First-principles data

orthorhombic CrNbTe$_{4}$ (space group Cmmm) / PBEsol / calculated band gap: 0.0 eV
orthorhombic TaAl$_{2}$ (space group Cmmm) / r2SCAN / volume: 16 Å³/atom
WMoSe$_{3}$Te, two-dimensional crystal / HSE06@PBE / calculated band gap: 1.8 eV
RbCd2AsSe (space group I-4m2) / mBJ / hole mass (harmonic mean over directions): 0.174 m_e
Al3AsSb2 (space group P-4m2), +0.75% uniaxial strain along [001] / PBE / mean transverse strain: -0.236 %
YSc2InN4 (space group Pmm2), -2% biaxial strain in the (001) plane / PBEsol / hole mass (harmonic mean over directions): 0.460 m_e / energy relative to the unstrained cell: 13.32 meV/atom / mean in-plane stress, positive in tension: -8.640 GPa
HfMo5CN5 (space group P3m1), -3% biaxial strain in the (11-20) plane / PBE / density of states within about 0.4 eV of the Fermi level: 0.399 states/eV per atom
Bi2RuAlO6 (space group R-3) / MACE-MPA-0 (machine-learned potential) / lowest optical phonon at the zone centre (negative if imaginary): 87.11 cm⁻¹
hexagonal TiS$_{2}$ (titanium disulfide) (space group P6$_{3}$mc) / PBE+D3(BJ) / formation energy: -1.4 eV/atom [measured: TiS2 (α, P-3m1): formation enthalpy -97.3 kcal/mol (298 K)]
orthorhombic InSnO$_{3}$Br (space group Pmmm), +2.4% biaxial strain in the (001) plane / PBE (remark: doubtful) / density of states within about 0.2 eV of the Fermi level: 0.187 states/eV per atom
hexagonal TaAs (tantalum arsenide) (space group P-62m) / MACE-MPA-0 (machine-learned potential) / formation energy: 0.1 eV/atom
tetragonal AgAu$_{2}$N (space group P4/mmm), +0.5% biaxial strain in the (001) plane / PBE / calculated band gap: 0.0 eV